Computed values

[PBEsol] Y5Ir4In (space group P4/mmm), neutral Y vacancy (4-fold site), 40-atom cell: near-Fermi-level density of states (DOS, window half-width ≈ 0.4 eV) = 0.505 states/eV per atom
[r2SCAN] intermetallic TiMoCu (space group P4/nmm), (100)-oriented surface, 4.7 Å thin film: near-Fermi-level density of states (DOS, window half-width ≈ 0.2 eV) = 0.896 states/eV per atom
[MGGAC] Ta₂CrSe₆ (tantalum chromium selenide) (space group C2/m), 2D sheet, 2 ML: net magnetization = 0.3 μB per atom
[HSE06] CdZn3STe3 (space group Pm), Br substituting for Te (site 3 of 6), 1 in 12: calculated largest gap near E_F = 1.253 eV, calculated occupied-unoccupied gap = 0.000 eV
[WC] HfS₂Cl₂, I substitutional on Cl in a sheet, site fraction 1/12: VBM depth below vacuum = 6.0 eV
[PET-OMat-S (machine-learned potential)] Cd₃HgZn₂Te₆ (cadmium mercury zinc telluride) (space group P3m1): ΔH_f = -0.4 eV/atom
[WC] ordered Cd₀.₂Zn₀.₈O (space group I4̄): calculated VBM–CBM gap = 0.5 eV
[SevenNet-0 (machine-learned potential)] Rb₂PdO₂ (rubidium palladium oxide) (space group Immm) (remark: without LO-TO splitting): highest optical phonon frequency at Γ = 445 cm⁻¹
[optPBE-vdW] intermetallic RuIr₄ (space group R3̄m): near-Fermi-level density of states (DOS, window half-width ≈ 0.2 eV) = 0.924 states/eV per atom
[PBEsol] RbMg₄Sb₃ (rubidium magnesium antimonide) (space group P4/mmm), neutral native Rb interstitial, vs. pure elements, 32 atoms/cell: E_form = 1.0 eV
[PBEsol] intermetallic VPtGa (space group I4mm): near-Fermi-level density of states (DOS, window half-width ≈ 0.4 eV) = 0.780 states/eV per atom
[LDA] Te6AsP7 (space group Pm): near-Fermi-level density of states (DOS, window half-width ≈ 0.4 eV) = 0.244 states/eV per atom
[r2SCAN+SOC] intermetallic Au₁₃Cu₃ (space group Amm2) (remark: doubtful): near-Fermi-level density of states (DOS, window half-width ≈ 0.4 eV) = 0.270 states/eV per atom
[EV93] LaPdGeN (space group P4/nmm), (100)-oriented surface, 7.9 Å thin film: near-Fermi-level density of states (DOS, window half-width ≈ 0.2 eV) = 0.547 states/eV per atom
[r2SCAN+SOC] Au6CuAl2 (space group Fmmm), (001) surface, 6.2 Å film: calculated VBM–CBM gap = 0.0 eV
[r2SCAN] intermetallic Ti₃MoCo₂, slab cut parallel to the (101) plane, approximately 9 Å thick, {310} in cubic notation, with ruthenium replacing the outermost cobalt: calculated VBM–CBM gap = 0.0 eV